1. PtNi₃Y₄(001) slab (Pm), outermost layer Y, subsurface Pt: r2SCAN electron work function 2.5 eV
2. Zn₃SeS₂ (Cc), Zn monovacancy, site 4a at 0.02 0.24 0.5: HSE06 (2+/0) transition level above the valence band 0.48 eV, (2+/0) transition level below the conduction band 2.50 eV, (0/-) acceptor level above the valence band 0.80 eV, (0/-) acceptor level below the conduction band 2.19 eV, (-/2-) double acceptor level above the valence band 0.91 eV, (-/2-) double acceptor level below the conduction band 2.07 eV
3. TiSi₂O₆(111̄) slab (C2/c), outermost layer O, subsurface Si, from the bulk band edges: r2SCAN ionization potential 8.7 eV
4. Rh₃NdC(100) slab (Pm3̄m), outermost layer NdRh, subsurface Rh₂C and, on the other side, outermost layer Rh₂C, subsurface NdRh: r2SCAN average surface energy of the two slab faces 1.71 J/m^2, directionally averaged mean tensile surface stress f 3.7 N/m